Computed values

r2SCAN predicts that a Ga atom (bonded to 4 O at 1.83 to 1.86 Å) in non-crystalline In-Ga oxide of metal composition In:Ga = 1:2 (defect-free, quenched sample 3) (remark: such values missed their lab check; a learned potential made the glass) has a ⁷¹Ga C_Q of 5.1 MHz and an asymmetry parameter η of the electric field gradient tensor of 0.50.
LAK on r2SCAN geometries gives a Ga atom (bonded to 4 O; 3.31 Å from the defect) at interstitial H (charge +1; as a hydroxyl; nearest metals Ga at 2.3 Å, Ga at 2.3 Å, Ga at 2.5 Å, Ga at 2.5 Å and Ga at 3.1 Å) in amorphous Ga2O3 (remark: such values missed their lab check; a learned potential made the glass) a ⁷¹Ga C_Q of 14.7 MHz.